r2SCAN gives V<sub>2</sub>PdAuNi<sub>8</sub> (#115) (remark: doubtful: the average over energy may be far from the value at the Fermi level itself, and can even change the other way) a near-Fermi-level density of states (DOS, window half-width ≈ 0.4 eV) of 0.981 states/eV per atom.
WC predicts that Se substituting for Cl (6-fold site) in RbCl2 (I4/mmm) (1 in 20) (remark: doubtful: it includes the strain energy of another functional's geometry) has a substitution energy E<sub>sub</sub> of 2.52 eV.
LDA gives the (10-10) surface of Co2AlSi2 (P-3m1) (10.1 Å film) a near-Fermi-level density of states (DOS, window half-width ≈ 0.2 eV) of 0.511 states/eV per atom.
RS-DDH predicts that a neutral oxygen monovacancy (site 1 of 4) in monazite-type CaSO<sub>4</sub> (#14) (24-site supercell) has a theoretical largest E<sub>g</sub> near the Fermi energy of 8.516 eV and a theoretical energy separation between the highest filled and lowest empty states of 8.516 eV.